formula	space group	case	theory	remark	result
amorphous W4N with one added B atom	-	seeded in the largest open-volume sites and relaxed, site-averaged	PBEsol on r2SCAN geometries	not checked against measurements; a learned potential made the glass	E_sol (ref. bulk B) -0.12 eV
Pd2Si	P-62m	Cu on Pd's site, the lowest of the inequivalent sites	optB86b-vdW on r2SCAN geometries	not checked against measurements	Cu impurity formation energy, referenced to bulk Cu and bulk Pd 0.87 eV
ZrSi2 (zirconium disilicide)	Cmcm, #63	Ir_i	DFT (r2SCAN)	not checked against measurements	dissolution energy of Ir, referenced to bulk Ir -1.25 eV
NbC	Fm-3m	Ir on Nb's site, rich limits set by the pure elements or spontaneous vacancies, ignoring other compounds	optB86b-vdW on r2SCAN geometries	not checked against measurements	defect formation energy of dissolved Ir, Nb-rich chemical potentials, bulk Ir reference 2.94 eV; defect formation energy of dissolved Ir, C-rich chemical potentials, bulk Ir reference 2.81 eV
intermetallic ScAl	Pm-3m, #221	K_Al, element-rich limits at μ_i = μ_i(pure element) or where a vacancy formation energy reaches zero, other compounds neglected	PBEsol on r2SCAN geometries	not checked against measurements	defect formation energy of dissolved K, Sc-rich chemical potentials, bulk K reference 3.43 eV; defect formation energy of dissolved K, Al-rich chemical potentials, bulk K reference 4.36 eV
titanium aluminum nitride TiAlN2	I41/amd, #141	bound P–vacancy pair, with the vacancy on the N site,, V_N-trapped P, 3 Al/3 Ti coordination, V_N formation counted, P delivered by PH3 with H2 evolved, pure N reference	PBEsol on rescaled r2SCAN geometries	not checked against measurements	energy of solution ΔE_sol (ZPE not included) 5.19 eV; solution energy including r2SCAN zero-point energy 5.05 eV
intermetallic OsAl	Pm-3m, #221	Ca_Os, element-rich limits at μ_i = μ_i(pure element) or where a vacancy formation energy reaches zero, other compounds neglected	optB86b-vdW on r2SCAN geometries	not checked against measurements	defect formation energy of dissolved Ca, Os-rich chemical potentials, bulk Ca reference 2.02 eV; defect formation energy of dissolved Ca, Al-rich chemical potentials, bulk Ca reference 1.29 eV
an extra Ir atom in borosilicate glass with four B to 15 Si	-	charge +2, Fermi level at mid-gap, mean over cells' lowest sites	PBEsol on r2SCAN geometries	not checked against measurements; the glass is a bond-switching model	E_sol (ref. bulk Ir) 8.33 eV; formation energy with μ_Ir set to the energy of an isolated Ir atom -0.04 eV
ZrC	Fm-3m	Hf on Zr's site	RPBE on r2SCAN geometries	not checked against measurements	Hf impurity formation energy, referenced to bulk Hf and bulk Zr -0.09 eV
tantalum nitride Ta4N5	I4/m, #87	Li_Ta	RPBE on r2SCAN geometries	not checked against measurements	Li impurity formation energy, referenced to bulk Li and bulk Ta 0.06 eV
NbSi2	P6222	interstitial C, most stable site, C next to 4 Si, C taken from diamond	PBEsol on rescaled r2SCAN geometries	not checked against measurements	energy of solution ΔE_sol (ZPE not included) 2.78 eV
titanium aluminum carbide Ti2AlC	P63/mmc, #194	Ca_Ti	RPBE on r2SCAN geometries	not checked against measurements	Ca impurity formation energy, referenced to bulk Ca and bulk Ti 3.16 eV
V2AlC (vanadium aluminum carbide)	P63/mmc, #194	Mg_Al	DFT (r2SCAN)	not checked against measurements	Mg impurity formation energy, referenced to bulk Mg and bulk Al 1.18 eV
silicon-rich a-SiN:H ([H] = 13 at.%, cell composition Si52N56H16)	-	one triplet O2 molecule, min.-energy site, 1 cell, d(center–nearest atom) = 2.16 Å in pristine glass, min. contact d(O···H) = 2.08 Å	PBE0-D3(BJ) on r2SCAN+rVV10 geometries	not checked against measurements; the glass is a bond-switching model; the search can miss sites where the gas takes an electron or reacts	solution energy (relative to the free gas, negative if bound) 0.06 eV
Nb2N (diniobium nitride)	P-31m, #162	Zr_Nb	PBEsol on r2SCAN geometries	not checked against measurements	Zr impurity formation energy, referenced to bulk Zr and bulk Nb -0.53 eV
amorphous Hf41Si11N48 with one added Be atom	-	seeded in the largest open-volume sites and relaxed, site-averaged	PBEsol on r2SCAN geometries	not checked against measurements; a learned potential made the glass	E_sol (ref. bulk Be) 0.21 eV
Ta5N6	P63/mcm	Cr on Ta's site, the lowest of the inequivalent sites	DFT (r2SCAN)	not checked against measurements; the ideal crystal is unstable in this method	Cr impurity formation energy, referenced to bulk Cr and bulk Ta 0.15 eV
niobium nitride Nb4N3	I4/mmm, #139	Os_Nb, most stable of the symmetry-inequivalent sites, chemical-potential limits from the pure elements or the onset of spontaneous vacancies, other compounds neglected	DFT (r2SCAN)	not checked against measurements	defect formation energy of dissolved Os, Nb-rich chemical potentials, bulk Os reference 2.97 eV; defect formation energy of dissolved Os, N-rich chemical potentials, bulk Os reference 1.34 eV
Ir (iridium)	Fm-3m, #225	Y_Ir	RPBE on r2SCAN geometries	not checked against measurements	dissolution energy of Y, referenced to bulk Y -0.60 eV
Ni3Si	Pm-3m	Al on Ni's site	DFT (r2SCAN)	not checked against measurements	Al impurity formation energy, referenced to bulk Al and bulk Ni -0.49 eV
one additional La atom in a low-density amorphous SiO2 network	-	q = +1 e, Fermi level in mid-gap, arithmetic mean over the global-minimum sites of the cells	DD-PBE0 on r2SCAN geometries	not checked against measurements; the glass is a bond-switching model	formation energy with μ_La set to the energy of an isolated La atom -5.58 eV
isolated Ga atom dissolved in a-SiO2 (OH:Si = 1:6)	-	q = +2 e, Fermi level in mid-gap, arithmetic mean over the global-minimum sites of the cells	PBEsol on r2SCAN geometries	not checked against measurements; the glass is a bond-switching model	E_sol (ref. bulk Ga) 3.36 eV; formation energy with μ_Ga set to the energy of an isolated Ga atom 0.30 eV
Ta2N	P-31m	He trapped at a vacancy of N, the lowest of the inequivalent N sites, He next to 3 Ta, including the vacancy's formation, He taken from He gas, removed N referred to the pure element	RPBE on rescaled r2SCAN geometries	not checked against measurements	energy of solution ΔE_sol (ZPE not included) 6.39 eV; solution energy including r2SCAN zero-point energy 6.50 eV
HfB2 (hafnium diboride)	P6/mmm, #191	N_i, energetically preferred site, N with 2 neighboring B, referenced to N2 gas	DFT (r2SCAN)	not checked against measurements	energy of solution ΔE_sol (ZPE not included) 3.69 eV; solution energy E_sol including zero-point energy 3.73 eV
TiSi (titanium monosilicide)	Pnma, #62	bound Ar–vacancy pair, with the vacancy on the Ti site,, Ar neighbors: 7 Si + 4 Ti, incl. vacancy formation energy, μ(Ar) from Ar(g), μ(Ti) from elemental Ti	DFT (r2SCAN)	not checked against measurements	energy of solution ΔE_sol (ZPE not included) 9.27 eV; solution energy E_sol including zero-point energy 9.31 eV
additional Ni atom in carbon-doped oxide (SiCOH) with one methyl per Si atom	-	charge 0 e, most stable site in each amorphous cell, cell-averaged	DD-PBE0 on r2SCAN geometries	not checked against measurements; the glass is a bond-switching model	formation energy with μ_Ni set to the energy of an isolated Ni atom 0.28 eV
NiAl (nickel monoaluminide)	Pm-3m, #221	Os_Ni	DFT (r2SCAN)	not checked against measurements	Os impurity formation energy, referenced to bulk Os and bulk Ni 0.48 eV
NbN	P-6m2	interstitial Zn	RPBE on r2SCAN geometries	not checked against measurements	dissolution energy of Zn, referenced to bulk Zn 8.23 eV
intermetallic Mo3Al	Pm-3n, #223	Au_Mo, element-rich limits at μ_i = μ_i(pure element) or where a vacancy formation energy reaches zero, other compounds neglected	optB86b-vdW on r2SCAN geometries	not checked against measurements	defect formation energy of dissolved Au, Mo-rich chemical potentials, bulk Au reference 1.73 eV; defect formation energy of dissolved Au, Al-rich chemical potentials, bulk Au reference 1.43 eV
amorphous GeS2	-	one Cl2 molecule, at one cell's lowest site, centred 3.49 Å from the nearest atom of the undisturbed glass, closest contact Cl to S 2.54 Å	r2SCAN+rVV10	not checked against measurements; a learned potential made the glass; for the intact gas, which may also react with the glass	solution energy (relative to the free gas, negative if bound) -0.71 eV; zero-point energy correction to the solution energy 0.02 eV
Nb (niobium)	Im-3m, #229	Ag_i	RPBE on r2SCAN geometries	not checked against measurements	dissolution energy of Ag, referenced to bulk Ag 4.21 eV
HfN (hafnium nitride)	Fm-3m, #225	Rh_Hf	DFT (r2SCAN)	not checked against measurements	Rh impurity formation energy, referenced to bulk Rh and bulk Hf 3.44 eV